[strained cells' stresses (r2SCAN+rVV10)] BeCd4S5 in I-4: longitudinal modulus, as AMSET was given it = 99 GPa
[strained cells' stresses (r2SCAN)] Cd2Si2SbAs3 in C2: longitudinal modulus, as AMSET was given it = 105 GPa
[strained cells' stresses (r2SCAN+rVV10)] ZnAl2Se2S2 in C2: longitudinal modulus, as AMSET was given it = 91 GPa
[strained cells' stresses (r2SCAN+rVV10)] Rh2Sn3S3 in R-3: longitudinal modulus, as AMSET was given it = 188 GPa
[strained cells' stresses (r2SCAN)] ZnBeSi2P4 in I-4, temperature: 600, bands: hse06, carriers: holes, doping: 19: longitudinal modulus, as AMSET was given it = 186 GPa
[strained cells' stresses (r2SCAN)] Au4GeO4 in P4_2/n: longitudinal modulus, as AMSET was given it = 100 GPa
[strained cells' stresses (r2SCAN)] ordered ZnSe0.25S0.75 in R3m: longitudinal modulus, as AMSET was given it = 120 GPa
[r2SCAN] CaSrGe in Pnma, temperature: 300, carriers: electrons, doping: 19: longitudinal modulus, as AMSET was given it = 68 GPa
[strained cells' stresses (r2SCAN)] layered hexagonal MoMgN2: longitudinal modulus, as AMSET was given it = 534 GPa
[strained cells' stresses (r2SCAN+rVV10)] Si2BP in I-42d, temperature: 900, bands: hse06, carriers: electrons, doping: 19: longitudinal modulus, as AMSET was given it = 268 GPa
[strained cells' stresses (r2SCAN)] CdCu2GeSe2S2 in C2: longitudinal modulus, as AMSET was given it = 107 GPa
[strained cells' stresses (r2SCAN+rVV10)] zinc-blende ZnS, temperature: 600, bands: hse06, carriers: electrons, doping: 19: longitudinal modulus, as AMSET was given it = 129 GPa
[strained cells' stresses (r2SCAN)] beta-GaNaO2: longitudinal modulus, as AMSET was given it = 128 GPa
[strained cells' stresses (r2SCAN+rVV10)] cubic perovskite SnBaO3: longitudinal modulus, as AMSET was given it = 305 GPa
[strained cells' stresses (r2SCAN)] ordered CdTe0.8S0.2 in R3m: longitudinal modulus, as AMSET was given it = 62 GPa
[strained cells' stresses (r2SCAN+rVV10)] SnPbTe2 in R-3m: longitudinal modulus, as AMSET was given it = 85 GPa
[strained cells' stresses (r2SCAN)] Zn4CdSe4S in Imm2: longitudinal modulus, as AMSET was given it = 100 GPa
[strained cells' stresses (r2SCAN+rVV10)] Nb2SiTe4 in P-1: longitudinal modulus, as AMSET was given it = 78 GPa
[strained cells' stresses (r2SCAN)] AgZn3InS5 in P1: longitudinal modulus, as AMSET was given it = 99 GPa
[strained cells' stresses (r2SCAN)] MoLu2O6 in C2/c: longitudinal modulus, as AMSET was given it = 215 GPa
[strained cells' stresses (r2SCAN+rVV10)] SnGa4Sb2Se in I-42m, temperature: 600, carriers: electrons, doping: 19: longitudinal modulus, as AMSET was given it = 95 GPa
[strained cells' stresses (r2SCAN+rVV10)] InGeSe in R-3m: longitudinal modulus, as AMSET was given it = 62 GPa
[strained cells' stresses (r2SCAN+rVV10)] ullmannite-type IrBiS: longitudinal modulus, as AMSET was given it = 255 GPa
[strained cells' stresses (r2SCAN)] LiSiS2 in P2/m: longitudinal modulus, as AMSET was given it = 70 GPa